{"compound": "Cu-Co-Al compound CuCoAl2", "space_group": "No. 123", "method": "DFT (PBEsol)", "lowest optical phonon frequency at Γ (imaginary shown as negative) [cm-1]": 109.8}
{"compound": "Zr-Nb-Fe compound Zr2NbFe2", "space_group": "No. 71", "method": "PET-OMat-S (machine-learned potential)", "lowest optical phonon frequency at Γ (imaginary shown as negative) [cm-1]": 92.54}
{"compound": "Ir-Cu-Al compound IrCuAl", "space_group": "No. 74", "method": "PET-OMAD-S (machine-learned potential)", "lowest optical phonon frequency at Γ (imaginary shown as negative) [cm-1]": -62.80}
{"compound": "MnCr3Ga4", "space_group": "P4/mmm", "method": "DFT (PBEsol)", "lowest optical phonon frequency at Γ (imaginary shown as negative) [cm-1]": 90.17}
{"compound": "V-Ru-Pd compound VRuPd2", "space_group": "No. 123", "method": "PET-OMat-S (machine-learned potential)", "lowest optical phonon frequency at Γ (imaginary shown as negative) [cm-1]": -63.33}
{"compound": "ordered Hg0.5Zn0.5Te", "space_group": "No. 186", "method": "Stillinger-Weber (force field)", "lowest optical phonon frequency at Γ (imaginary shown as negative) [cm-1]": 26.37}
{"compound": "Cr-Al compound Cr4Al", "space_group": "No. 87", "method": "DFT (PBEsol)", "lowest optical phonon frequency at Γ (imaginary shown as negative) [cm-1]": 231.1}
{"compound": "copper mercury indium telluride CuHgInTe3", "space_group": "No. 8", "method": "DFT (PBEsol)", "lowest optical phonon frequency at Γ (imaginary shown as negative) [cm-1]": 29.23}
{"compound": "yttrium gallium nitride Y6Ga2N", "space_group": "No. 225", "method": "DFT (PBEsol)", "lowest optical phonon frequency at Γ (imaginary shown as negative) [cm-1]": 26.28}
{"compound": "BaSi2", "space_group": "P4332", "system": "+1.5% biaxial strain in the (001) plane", "method": "WC", "lowest optical phonon frequency at Γ (imaginary shown as negative) [cm-1]": 54.30}
{"compound": "UPd4Al", "space_group": "F-43m", "method": "MACE-MPA-0 (machine-learned potential)", "lowest optical phonon frequency at Γ (imaginary shown as negative) [cm-1]": -75.88}
{"compound": "ordered AlP0.4As0.6", "space_group": "No. 44", "method": "MACE-MPA-0 (machine-learned potential)", "lowest optical phonon frequency at Γ (imaginary shown as negative) [cm-1]": 80.92}
{"compound": "Ni2IrPtCu2Al2", "space_group": "P-4m2", "method": "PET-OMat-S (machine-learned potential)", "lowest optical phonon frequency at Γ (imaginary shown as negative) [cm-1]": -66.05}
{"compound": "In4GaPSb4", "space_group": "No. 160", "method": "DFT (PBEsol)", "lowest optical phonon frequency at Γ (imaginary shown as negative) [cm-1]": 25.65}
{"compound": "Fe-Co-Pd-Ni compound Fe2CoPdNi4", "space_group": "No. 123", "method": "DFT (PBEsol)", "lowest optical phonon frequency at Γ (imaginary shown as negative) [cm-1]": 141.3}
{"compound": "ordered Cd0.75Zn0.25Te", "space_group": "No. 215", "method": "DFT (PBEsol)", "lowest optical phonon frequency at Γ (imaginary shown as negative) [cm-1]": 34.94, "birefringence (ne − no)": 0.000}